Computed values

[HSE06] OsSbTe [P2₁/c], (1 1 0) face, 8.9 Å film (remark: doubtful: it includes the strain energy of another functional's geometry): surface energy σ = 1.6 J m-2
[HSE06] Cu₇Al [R3̄m], (112̄0) face, 6.4 Å film (remark: doubtful: it includes the strain energy of another functional's geometry): surface energy σ = 1.4 J m-2
[r2SCAN] In3Ga2Te5 [I4/mmm], (001) surface, 15.0 Å film: surface energy σ = 0.3 J m-2
[r2SCAN] Rh₅Cu [C2/m], (0 1 0) face, 7.5 Å film: surface energy σ = 2.5 J m-2
[vdW-DF-cx] CoPt₂ [I4/mmm], (1 0 0) face, 6.7 Å film (remark: doubtful: it includes the strain energy of another functional's geometry): surface energy σ = 2.8 J m-2
[HISS] CaZnIn₄ [Cmcm], (1 1 0) face, 4.3 Å film (remark: doubtful: it includes the strain energy of another functional's geometry): surface energy σ = 0.6 J m-2
[HSE06] Hf2Se3 [C2/c], (010) surface, 11.1 Å film (remark: doubtful: it includes the strain energy of another functional's geometry): surface energy σ = 0.6 J m-2
[BEEF-vdW] Hf₂Zr₃N₄ [P3̄m1], (101̄0) face, 11.1 Å film (remark: doubtful: it includes the strain energy of another functional's geometry): surface energy σ = 2.4 J m-2
[r2SCAN] Ti₅Ru₄Ga [P4/mmm], (1 1 0) face, 8.7 Å film: surface energy σ = 2.4 J m-2
[PET-MAD-S 1.6+D3(BJ) (machine-learned potential)] AgBSe₂ [I4̄2d], (1 1 0) face, 4.0 Å film: surface energy σ = 0.3 J m-2
[r2SCAN] Bi₃Sb₂Te₂ [C2/m], (1 0 0) face, 21.6 Å film: surface energy σ = 0.2 J m-2
[HSE06] Mg₂Rh₆C [Fm3̄m], (1 1 1) face, 9.0 Å film (remark: doubtful: it includes the strain energy of another functional's geometry): surface energy σ = 1.9 J m-2
[SG4] Ca₃Cu₂Al₇ [C2/m], (1 0 0) face, 13.5 Å film (remark: doubtful: it includes the strain energy of another functional's geometry): surface energy σ = 1.2 J m-2
[LDA] Ta₂Si [Pnma], (1 0 0) face, 10.1 Å film (remark: doubtful: it includes the strain energy of another functional's geometry): surface energy σ = 3.5 J m-2
[r2SCAN+rVV10] YNiGe2 [Cmcm], (100) surface, 4.0 Å film (remark: doubtful: it includes the strain energy of another functional's geometry): surface energy σ = 1.5 J m-2
[r2SCAN+SOC] BaPt3 [R-3m], (10-10) surface, 7.9 Å film (remark: doubtful: it includes the strain energy of another functional's geometry): surface energy σ = 1.5 J m-2
[HSE12s] BaPt₂Zn₂ [I4/mmm], (1 0 0) face, 4.3 Å film (remark: doubtful: it includes the strain energy of another functional's geometry): surface energy σ = 0.9 J m-2
[r2SCAN] YbNiAl [P6̄2m], (101̄0) face, 11.4 Å film (remark: doubtful): surface energy σ = 1.4 J m-2
[PET-MAD-S 1.6 (machine-learned potential)] Cd₄S₃Te [Cm], (0 1 0) face, 10.6 Å film: surface energy σ = 0.3 J m-2
[HSE06] Ru₂CoNi₃ [P3m1], (112̄0) face, 7.8 Å film (remark: doubtful: it includes the strain energy of another functional's geometry): surface energy σ = 2.2 J m-2
[r2SCAN+rVV10] Zr₄VN₄ [I4/m], (1 1 0) face, 9.8 Å film (remark: doubtful: it includes the strain energy of another functional's geometry): surface energy σ = 3.0 J m-2
[r2SCAN+rVV10] AgCuGa₄ [P4/mmm], (1 0 1) face, 3.4 Å film (remark: doubtful: it includes the strain energy of another functional's geometry): surface energy σ = 0.8 J m-2
[MACE-MPA-0 (machine-learned potential)] ZrS₂ [P2₁/m], (1 0 0) face, 9.6 Å film: surface energy σ = 0.1 J m-2
[MS0] TiTaCo₂ [P4/mmm], (1 1 0) face, 8.0 Å film (remark: doubtful: it includes the strain energy of another functional's geometry): surface energy σ = 2.5 J m-2